Calculated properties

1. Mn$_{4}$SrBaO$_{8}$ (P$\bar{3}$1m, No. 162): PBEsol magnetic moment 1.14 μB/atom